DFT results

[TASK on r2SCAN+rVV10 geometries] γ-InSe (R3m) with Si on 6.25% of the In sites (1.1×10²¹ cm⁻³), bulk layered crystal, periodic array of neutral dopants, site beside 3 Se and 1 In (in its layer's upper half, along z), at the undoped r2SCAN+rVV10 lattice, site symmetry 3m, no spin-orbit coupling (remark: not checked against measurements): theoretical host bandgap before doping = 1.485 eV
[r²SCAN] InGaZnO4 (R3m) with Pb on 25% of the Zn sites (3.1×10²¹ cm⁻³), crystal with Ga and Zn in separate layers, periodic array of neutral dopants, at the undoped r2SCAN lattice, site symmetry m, no spin-orbit coupling (remark: not checked against measurements): theoretical host bandgap before doping = 1.748 eV